{"compound": "amorphous SiO2 with 4.1 OH per nm²", "system": "H2 adsorbed on a full inhibitor layer of hexamethyldisilazane (bound by SiMe3(NHSiMe3) + H* → SiC3H9* + SiC3H11N; 2.8 per nm²), 1.45 nm² cell, gas at 10 Pa", "method": "transition-state theory on optB88-vdW//r²SCAN+rVV10", "remark": "r2SCAN+rVV10 missed its lab check on layers' densities and losses; one patch of a glass that a learned potential made; the slab has a lower form", "log10 θeq of the intact molecule at 250 °C, neglecting reactions": -6.4}
{"compound": "bare Ru(0001) slab", "system": "bis(ethylcyclopentadienyl)ruthenium adsorbed on a full inhibitor layer of trimethoxy(propyl)silane (bound by Si(nPr)(OMe)3 → SiC6H15O3* + ½ H2; 1.9 per nm²), less one molecule per cell,, 1.57 nm² cell, gas at 10 Pa", "method": "transition-state theory on r²SCAN+rVV10", "remark": "not checked against measurements; with estimated vibrations", "log10 θeq of the intact molecule at 250 °C, neglecting reactions": -0.4}
{"compound": "a-Si₃N₄ surface bearing 4.3 NH₂ groups and 4.3 NH groups per nm²", "system": "tetrakis(dimethylamido)molybdenum adsorbed on a full inhibitor layer of acetic acid (bound by AcOH + NH2* → C2H3O2* + NH3; 4.3 per nm²), 1.16 nm² cell, gas at 10 Pa", "method": "transition-state theory on HSE06-D3(BJ)//r²SCAN+rVV10", "remark": "not checked against measurements; one patch of a glass that a learned potential made; the slab has a lower form; with estimated vibrations", "log10 θeq of the intact molecule at 250 °C, neglecting reactions": -8.5}